At the r2SCAN-D4 on a saddle from the learned potential OrbMol-v2 level, the gas-phase silylation reaction RuF5 + Si2Cl6 → Ru(SiCl3)F4 + SiCl3F (remark: not checked against measurements; DFT didn't confirm this saddle) shows a transition-state electronic energy relative to the separated reactants (quartet path, step 1 of 2) of -34.0 kJ/mol and a transition-state electronic energy relative to the separated reactants (quartet path, step 2 of 2) of -67.6 kJ/mol.
According to dielectric-dependent range-separated hybrid r2SCAN, substitutional titanium on the molybdenum sublattice of an unsupported 2H-MoS2 monolayer at 4% tensile biaxial strain (remark: such values missed their lab check) has a (0/−) level relative to the valence band maximum of 0.88 eV, a (0/−) level's depth below the conduction band minimum of 0.87 eV, a CTL (0/-1) w.r.t. vacuum of -5.48 eV, a (−/2−) level relative to the valence band maximum of 1.83 eV, a (−/2−) level's depth below the conduction band minimum of -0.07 eV and a CTL (-1/-2) w.r.t. vacuum of -4.53 eV.
According to HISS, an O vacancy near the a-Al2O3/SnO(001) interface (a-Al2O3 side, 0.8 Å from interface 2, site with 2 Al nearest neighbors) (remark: one site in one model; includes a wider rearrangement of the stack; not converged with the cell's size; a lower structure may be missing; the same calculation in HSE06 missed its lab check) has an energy of the +2/0 transition level relative to the valence-band edge of SnO of 0.08 eV.
At the PW6B95-D3(BJ)//ωB97X-D3(BJ) level, the oxidative addition Ru(CH2CHCH2)2(g) + Si2H6(g) → Ru(CH2CHCH2)2(SiH3)2(g) (remark: the same calculation in ωB97M-V missed its lab check on activation energies) shows a ΔH_TS (298 K, singlet, step 2 of 2, vs. separated reactants) of -125.9 kJ/mol.